First-principles data

Task: estimate the r²SCAN+rVV10 result for a single Mo adatom on one layer of pseudomorphic Zn on Cu(100) (remark: the added element's arrangement is assumed).
Answer: d_min(adatom–Zn) at the saddle point of the lowest-energy hopping path 2.55 Å, transition-state height above the clean surface's topmost atom, for the lowest-barrier hop 1.94 Å, Bader charge at the transition state of the lowest-barrier hop 0.29 e and abs(μ_spin) on the adatom (Hirshfeld, easiest-hop saddle) 4.21 μB

Q: What does r²SCAN+rVV10 give for a single copper adatom on Ta(110) whose surface layer is a quarter Zn (remark: the added element's arrangement is assumed)?
A: The nearest Zn neighbor distance at the minimum-energy binding site is 2.40 Å, the elevation above the unadsorbed surface's outermost atom at the energetically lowest site is 1.58 Å, the Bader charge in the ground-state adsorption site is -0.44 e and the adatom spin moment magnitude (Hirshfeld) at the preferred adsorption site is 0.00 μB.